DFT results

[r²SCAN+D3(BJ)+SOC] InPt2Sc (No. 63): energy of formation = -1.0 eV per atom
[SevenNet-l3i5 (machine-learned potential)] CsF4O2OsRb (No. 8): energy of formation = -2.1 eV per atom
[DFT-r2SCAN] chalcopyrite copper indium telluride: energy of formation = -0.4 eV per atom [expt.: formation enthalpy = -107.1 kJ/mol, or -0.2775 eV/atom]
[BEEF-vdW] C2MoSiW2 (No. 8) (remark: doubtful: it includes the strain energy of another functional's geometry): energy of formation = 0.1 eV per atom
[DFT-r2SCAN] Pt5Ta (No. 65): energy of formation = -0.6 eV per atom
[OFR2] AlSiSe (R-3m) (remark: doubtful: it includes the strain energy of another functional's geometry): energy of formation = -0.5 eV per atom
[AM05] GeIn2N4Sn (No. 121): energy of formation = 0.1 eV per atom
[DFT-HSE06] ordered PbS0.8Se0.2 (No. 12): energy of formation = -0.6 eV per atom
[RPA@r²SCAN] MoMnAl (I4mm): energy of formation = -0.2 eV per atom
[DFT-PBEsol] InS6Y3 (No. 146): energy of formation = -1.7 eV per atom
[rev-vdW-DF2] Br5ClRb2Te (No. 79) (remark: doubtful: it includes the strain energy of another functional's geometry): energy of formation = -1.3 eV per atom
[DFT-HSE06] Ag4GaY (No. 216) (remark: doubtful: it includes the strain energy of another functional's geometry): energy of formation = -0.2 eV per atom
[RPA@PBEsol] RuSi2 (No. 140) (remark: doubtful: it includes the strain energy of another functional's geometry): energy of formation = -0.3 eV per atom [expt.: RuSi2 (phase not stated): formation enthalpy = -16 kcal/mol (298 K)]
[DFT-r2SCAN] Ge6O8Si (No. 216): energy of formation = -1.6 eV per atom
[N12] NbNiPt2 (Pmmn): energy of formation = -0.6 eV per atom
[DFT-PBEsol] MgSc2Ir (Fm-3m): energy of formation = -0.5 eV per atom